DFT results

Calculations on B interstitial migration in Ta2N (space group P-31m) (in its stable configuration B displaces N and occupies its site, in the direction of fastest diffusion, which lies in the (001) plane) with r2SCAN + harmonic transition-state theory (remark: not checked against measurements; the lowest interstitial has a host atom off its site, which may take a high barrier to reach; in the undisturbed crystal it would dissolve less, bind to vacancies more strongly and perhaps move faster; reaching this path from the most stable site may cost more) yield a log10 of the diffusivity in m²/s (100 °C) of -47.1, a log10 of the diffusivity in m²/s (400 °C) of -29.1, a log10 of the diffusivity in m²/s (800 °C) of -20.8, an activation energy of diffusion (Arrhenius slope at 400 °C) of 2.98 eV and a log10 of the diffusion prefactor D0 in m²/s (400 °C) of -6.8.
Calculations on P interstitial migration in RuO2 (space group P4_2/mnm) (fast-diffusion direction, parallel to the (001) plane) with RPBE + harmonic transition-state theory on rescaled r2SCAN geometries and vibrations (remark: not checked against measurements; run without spin, though r2SCAN would give the crystal moments; one saddle of the network is mostly a move of host atoms, with an assumed prefactor; a lower path may have been missed; most of the impurity would be trapped at vacancies, so a measured diffusivity would be lower) yield a log10 of the diffusivity in m²/s (100 °C) of -30.5, a log10 of the diffusivity in m²/s (400 °C) of -19.9, a log10 of the diffusivity in m²/s (800 °C) of -15.1, an activation energy of diffusion (Arrhenius slope at 400 °C) of 1.75 eV and a log10 of the diffusion prefactor D0 in m²/s (400 °C) of -6.8.